Computed values

ScNiBiO in P4/nmm | DFT-r2SCAN | bulk modulus B 83 GPa
Y2Ir in Pnma | DFT-r2SCAN | bulk modulus B 75 GPa
Y4BeBr5 in C2/m | r2SCAN+rVV10 | bulk modulus B 32 GPa
ordered Cd0.2Zn0.8Te0.2Se0.8 in I-4m2 | r2SCAN+rVV10 | bulk modulus B 61 GPa